Simulation summary

O interstitial near the amorphous HfO₂/amorphous SiO₂ interface (site in a-HfO₂ at 5.3 Å from interface no. 1, bound to 2 O in the +2 state and to 3 Hf in the -2 state) was studied in TASK (remark: one site in one model; the glass itself may hold the carrier; the defect moves or rebonds away from this site; not converged with the cell's size; the same calculation in HSE06 missed its lab check), where its +2/0 CTL referenced to the VBM of amorphous HfO₂ equals 0.29 eV. Within rev-vdW-DF2, the elementary step Al(CH₃)₂Cl* → Al(CH₃)₂* + Cl* on NiAl(110) (Al/Ni termination, CO precoverage 8.5 nm⁻²) (0.94 nm² of surface per periodic cell) (remark: the saddle has no imaginary mode on a rigid slab) is found to have an Al-Cl bond length in the transition state (breaking bond) of 3.26 Å, a net atomic Bader charges summed over the adsorbate in the transition state of 0.13 e and a ΔZPE‡ (forward) of -0.01 eV. Within RPBE//r²SCAN+rVV10, the reaction O-H* + Ir(EtCp)(cod) → O-Ir(cod)* + EtCpH (first ligand exchange; cod = 1,5-cyclooctadiene) on SiO₂(101) surface (α-cristobalite) bearing 4.9 OH/nm² as single silanols (cell cross-section 1.63 nm² parallel to the surface) (remark: r2SCAN+rVV10 missed its lab check on barriers; the saddle may be that of another motion) is found to have a reaction barrier, largest energy increase from a minimum to a saddle of 1.66 eV, an E_TS relative to separated reactants of 2.04 eV and a backward barrier, largest climb from a minimum to a saddle of 0.56 eV. Within DFT-PBEsol, polar orthorhombic (Pca21) Hf0.5Zr0.5O2 with La on 6.25% of the cation sites and Ta on 6.25% of the cation sites ((001) film at -2% biaxial strain, one quasi-random Hf14Zr14La2Ta2O64 cell, uniform polarization reversal with the polar and spacer layers swapping roles) (remark: not checked against measurements) is found to have a polarization switching barrier of 42.0 meV per formula unit, an energy difference between the reversed and initial states at fixed dopant positions of -3.9 meV per formula unit and a spontaneous polarization P_s (half the switched charge along c) of 57.5 μC/cm². Within hybrid DFT (HSE06), the (Y_Al + Zn_Al) complex in alpha-Al₂O₃ (charge +1, spin 1, about C1 symmetry, nucleus: O with 2 Al at 1.89 to 1.91 Å, 1 Zn at 2.05 Å and 1 Y at 2.12 Å, 2.61 Å from the atom with the most spin) (remark: the sign means little, as η is near 1) is found to have a C_Q(¹⁷O) of -3.55 MHz and a quadrupolar asymmetry parameter η_Q of 0.93. Within DD-RSH-CAM, N on O's site in YAG (Y3Al5O12) [Ia-3d] (remark: the host's gap may be too wide; this method missed its lab check) is found to have a (+4/+3) CTL above the VBM of 2.69 eV, a (+4/+3) CTL below the CBM of 5.38 eV, a (+3/0) CTL above the VBM of 2.95 eV and a (+3/0) CTL below the CBM of 5.13 eV. Within rev-vdW-DF2//r²SCAN+rVV10, the etch step *GaBr2 + HBr(g) → *GaBr2-Br + H (on 1 O) (HBr splitting its H-Br bond; once the site has reacted with 2 HBr) on β-Ga₂O₃(010) (clean surface) (computational cell spanning 1.37 nm² in the surface plane) (remark: not checked against measurements; the surface is metastable, as it has a lower form) is found to have an E_ads = E(surface + reactant) − E(surface) − E(reactant) of -0.34 eV. N/F anion-codoped Pca21 Hf₀.₅Zr₀.₅O₂, N on 3.12% and F on 3.12% of the anion sublattice (fully relaxed Hf₁₆Zr₁₆O₆₀N₂F₂ supercell, one special quasi-random structure) was studied in r²SCAN+rVV10, where its effective coordination number of N equals 4.0, its mean bond length at N sites equals 2.127 Å, its effective coordination number of F equals 2.9 and its mean bond length at F sites equals 2.241 Å. Within r²SCAN+rVV10, a bilayer of HfSSe (Se-Hf-S from the bottom) on HfSSe (S-Hf-Se from the bottom) with its upper layer shifted 5/6 of the cell's long diagonal from AbC CaB stacking (sites lettered from the bottom, anions in capitals, AbC AbC is at 1/3) (remark: not checked against measurements) is found to have an E − E(AbC AbC) of 53.91 meV per unit cell and a spacing of the atomic planes bounding the van der Waals gap of 3.517 Å. The Fᵢ defect in GaSb (ground-state configuration along the migration path) was studied in DFT (r2SCAN) (remark: not checked against measurements), where its ΔV_rel (q = -1, E_F = E_V) equals 3.8 Å^3 and its V_rel (q = -1, E_F = CBM) equals -18.8 Å^3. Zn-doped rock-salt CaO (1 Zn replacing Ca in 16 formula units) (space group Im-3m, no applied stress, a ≤ b ≤ c in the pseudocubic setting) was studied in DFT (LDA) (remark: the same calculation in PBEsol on the r2SCAN+rVV10 structure missed its lab check; functionals give different space groups), where its electronic contribution to the permittivity along a equals 3.97, its high-frequency relative permittivity ε_∞ in the b direction equals 3.97 and its high-frequency dielectric constant along c equals 3.97. C-doped GaAlAs₂ (P-4m2, 3.12% of Al sites substituted, 3.4×10²⁰ cm⁻³) (ordered alloy, periodic dopants in charge state q = 0, undoped lattice parameters from r2SCAN, w/o SOC) was studied in TASK on r²SCAN geometries (remark: not checked against measurements), where its calculated energy gap change due to doping, between the band edges of host character equals -0.054 eV.